First-principles data

| Compound | Space group | Case | Theory | Remark | Result |
|---|---|---|---|---|---|
| cubic yttrium oxide | - | yttrium-site vacancy neighboring germanium on the yttrium site, q = -1, S = 1/2, 6-fold and 6-fold coordinated Y sites with mean O–Y distances of 2.28 and 2.28 Å, approximate C1 symmetry | PBEsol on HSE06 geometries | this charge is never the stable one | N↑ − N↓ summed over all Ge atoms 0.00 electrons; N↑ − N↓ summed over all O atoms 1.02 electrons; N↑ − N↓ summed over all Y atoms -0.02 electrons |
| zinc-blende Si0.5Ge0.5 | F-43m | rhenium on the silicon site, an ordered alloy, charge 0, spin 1/2, about D2d symmetry | DD-PBE0 on HSE06 geometries | - | N↑ − N↓ summed over all Ge atoms 0.02 electrons; N↑ − N↓ summed over all Re atoms 0.83 electrons; N↑ − N↓ summed over all Si atoms 0.14 electrons |
| hexagonal lanthanum oxide | P-3m1 | germanium on the lanthanum site neighboring germanium on the lanthanum site, spin-1/2 center with charge +1 and roughly C1 symmetry | DD-PBE0 on HSE06 geometries | this charge is never the stable one | N↑ − N↓ summed over all Ge atoms 0.49 electrons; N↑ − N↓ summed over all La atoms 0.03 electrons; N↑ − N↓ summed over all O atoms 0.48 electrons |
| α-quartz germanium dioxide | P3121 | oxygen-site vacancy neighboring hafnium on the germanium site, spin-1/2 center with charge +1 and roughly C1 symmetry | r2SCAN on HSE06 geometries | this charge is never the stable one | N↑ − N↓ summed over all Ge atoms 0.63 electrons; N↑ − N↓ summed over all Hf atoms 0.00 electrons; N↑ − N↓ summed over all O atoms 0.37 electrons |